Calculated properties

Formula & Space group & System & Functional & Result \\
\hline
TiSiC$_2$ & No. 186 & -3% isotropic strain within the (10$\bar{1}$0) plane & DFT (r2SCAN) & volume 11.2 Å^3/atom \\
CaTiB$_4$ & No. 191 & - & hybrid DFT (HSE06) & volume 10.1 Å^3/atom \\
VPt$_2$S$_3$Se$_3$ & No. 156 & - & r²SCAN+rVV10 & N(E) within ~0.2 eV of E$_F$ 0.285 states/eV per atom; electron spin polarization in an energy window around E$_F$ 62.45 %; largest local spin magnetic moment μ$_{spin}$ 1.475 μ_B \\
Pd8CuAu & Cmmm & - & DFT (r2SCAN) & mean interatomic distance between gold and its 12 nearest neighbouring atoms 2.751 Å \\